rev-vdW-DF2 predicts that demicheleite-(Br) (bismuth sulfide bromide) (+3.6% biaxial strain in the (010) plane, other dimensions held) has an electron effective mass m* of 0.39 m_0.
rVV10 predicts that C4H4TlI3N2 (P-1) (+0.75% uniaxial strain along [010]) (remark: doubtful) has an electron effective mass m* of 1.52 m_0.
r²SCAN+D4 predicts that C8H7NO2 (P21) (remark: doubtful) has an electron effective mass m* of 3.97 m_0.
rVV10 predicts that CH3Br (Cmc21) has an electron effective mass m* of 0.78 m_0.